Calculated properties

a parallel bilayer of Bi2SeTe2 in AbCaB CaBcA stacking (site order: bottom to top, uppercase = anion) was studied in optB86b-vdW (remark: not checked against measurements), where its interlayer shear mode of rigid layers equals 13.5 cm-1 and its interlayer breathing mode of rigid layers equals 18.0 cm-1.